[r2SCAN + spin-orbit coupling] ordered Cd0.5Zn0.5Se (space group I-42d): ΔSO = 0.36 eV, spin splitting of the valence band = 0.00 meV, valence-band spin-splitting coefficient α = 0.07 eV Å, conduction-band spin splitting = 0.00 meV
[r2SCAN + spin-orbit coupling] YInSe3 (space group R3m): ΔSO = 0.37 eV, spin splitting of the valence band = 0.00 meV, conduction-band spin splitting = 10 meV, spin-splitting coefficient αCB = 0.38 eV Å
[r2SCAN + spin-orbit coupling] CdSc2S4 (space group Fd-3m): ΔSO = 0.087 eV, spin splitting of the valence band = 0.00 meV, valence-band spin-splitting coefficient α = 0.00 eV Å, conduction-band spin splitting = 0.00 meV, spin-splitting coefficient αCB = 0.00 eV Å
[r2SCAN + spin-orbit coupling] AgScZrSe4 (space group Imma): ΔSO = 0.31 eV, spin splitting of the valence band = 0.00 meV, valence-band spin-splitting coefficient α = 0.00 eV Å, conduction-band spin splitting = 0.00 meV, spin-splitting coefficient αCB = 0.00 eV Å
[r2SCAN + spin-orbit coupling] RbAg3HfS4 (space group P-43m): ΔSO = 0.072 eV, spin splitting of the valence band = 0.00 meV, conduction-band spin splitting = 0.00 meV
[r2SCAN + spin-orbit coupling] Cu2CdSiTe2S2 (space group C2): ΔSO = 0.20 eV, spin splitting of the valence band = 6 meV, valence-band spin-splitting coefficient α = 0.33 eV Å, conduction-band spin splitting = 0.00 meV, spin-splitting coefficient αCB = 0.17 eV Å
[r2SCAN + spin-orbit coupling] NaLi2PSe4 (space group I-42m): ΔSO = 0.21 eV, spin splitting of the valence band = 14 meV, valence-band spin-splitting coefficient α = 0.24 eV Å, conduction-band spin splitting = 0.00 meV
[r2SCAN + spin-orbit coupling] AgHg2AlTe4 (space group I-42m): ΔSO = 0.70 eV, spin splitting of the valence band = 5 meV, valence-band spin-splitting coefficient α = 0.19 eV Å, conduction-band spin splitting = 0.00 meV, spin-splitting coefficient αCB = 0.17 eV Å